We ran PBEsol on r2SCAN+rVV10 geometries on a free-standing (110) slab of tetragonal (P42/nmc) ZrO2 with 6 cation layers (hkl in the 3.6 × 3.6 × 5.2 Å cell setting, O → 2 F substitution at a coverage of 2 per 26 Å² on each surface) (remark: not checked against measurements; the bare film is only metastable; it may have no barrier to the lower form; only metastable) and found that its energy of the exchange reaction between the bare film and HF, evolving H2O, per O replaced by 2 F (negative if exothermic) is -2.524 eV.